The reaction O-SnMe3* + NH3 → O-SnMe2(NH2)* + CH4 (co-reactant's ligand exchange; following O-H* + SnMe4 → O-SnMe3* + CH4; the grafted Sn is bonded to one O of the surface) on α-cristobalite SiO2(101) with a single-silanol surface concentration of 4.9 × 10¹⁴ cm⁻² (1.63 nm² cell) was studied in transition-state theory on rev-vdW-DF2//r2SCAN+rVV10 (remark: r2SCAN+rVV10 missed its lab check on barriers; a higher saddle may lie on the way), where its decadic logarithm of the rate of passage over the barrier (s⁻¹ per empty site) starting from gas at 1 Torr and 100 °C equals -10.6, its decadic logarithm of the rate of passage over the barrier (s⁻¹ per empty site) starting from gas at 1 Torr and 200 °C equals -8.0, its decadic logarithm of the rate of passage over the barrier (s⁻¹ per empty site) starting from gas at 1 Torr and 300 °C equals -6.3, its decadic logarithm of the rate of passage over the barrier (s⁻¹ per empty site) starting from gas at 1 Torr and 400 °C equals -5.1, its lg(k/s⁻¹) for passage over the barrier from the adsorbed state at 100 °C equals -8.6 and its lg(k/s⁻¹) for passage over the barrier from the adsorbed state at 200 °C equals -4.4.